[r²SCAN+rVV10] Ag3Rb12O5 (space group P-3m1): volume = 26.6 Å³/atom
[DFT-r2SCAN] Ir2CdSe4 (space group Fd-3m): shear modulus = 37 GPa, Young's modulus = 99 GPa
[Meep, on r²SCAN] HgGe6SiSb2 (space group I-4m2): wire-grid extinction ratio at 365 nm = 52.1 dB, wire-grid transmittance at 365 nm = 59 %
[DFT-r2SCAN] Al2GaNi2 (space group I4mm): volume = 12.5 Å³/atom
[DFT-HSE06] Ga2PTe (space group P-3m1): calculated band gap = 1.32 eV
[DD-r²SCANH with spin-orbit coupling] ordered In0.25Al0.75N (space group P-43m): excess of the least direct gap over the band gap by DD-r2SCANH = 0.00 eV
[r²SCAN with the coupling to phonons] Ti6Nb2CN7 (space group R-3m), spin-orbit: if heavy: Sommerfeld coefficient γ in r2SCAN, with any correction for spin-orbit coupling = 30.44 mJ/(mol K²)
[PBEsol, with HSE06's band energies] wurtzite gallium nitride (space group P6_3mc), carriers: holes: hole mobility from full matrix elements, along the best axis = 67 cm²/(V s), hole mobility in the basal plane, where the crystal is tetragonal, trigonal or hexagonal = 67 cm²/(V s), hole mobility along c, where the crystal is tetragonal, trigonal or hexagonal = 49 cm²/(V s), weighted hole mobility, the mobility times the density-of-states mass to the power 3/2 = 180 cm²/(V s), momentum relaxation time of holes = 53 fs, size of the Seebeck coefficient with 10¹⁸ holes per cm³, by that model = 560 μV/K
[DFT-r2SCAN] NiFe3 (space group Pm-3n), (210) surface plane: surface energy = 2.39 J/m2
[DFT-r2SCAN] Mg4GeP4 (space group P-43m), (221) surface: surface energy = 0.39 J/m2
[DFT-HSE06] Al3RbSiSb2 (space group Ama2): energy of formation = -0.19 eV/atom
[DFT-r2SCAN] ReNiB (space group Pnma): shear modulus = 136 GPa, Young's modulus = 361 GPa